compound; space group; method; states at the Fermi level [per eV per atom]
Sr2Pt12Ge7; P-6; r2SCAN meta-GGA; 0.37
Ti8ON7; Fm-3m; r2SCAN meta-GGA; 0.39
Sr4Au2Bi5; P2/m; r2SCAN+rVV10; 0.40
TiTa5; P21/m; r2SCAN meta-GGA; 1.41
Hf3Zr2Bi2; C2/m; r2SCAN meta-GGA; 0.67
Zr2PtAu3; P4mm; r2SCAN meta-GGA; 0.33
YNiCu2; R3m; r2SCAN meta-GGA; 0.50
Cu14AuAl; Amm2; r2SCAN meta-GGA; 0.29
Y2Zn5Al3; P-4m2; r2SCAN meta-GGA; 0.32
Ca3InAs2N; Immm; r2SCAN meta-GGA; 0.005
Ca3MnTa3N8; R-3m; r2SCAN meta-GGA; 0.17
AgGa2Sn2; P4/mbm; r2SCAN meta-GGA; 0.41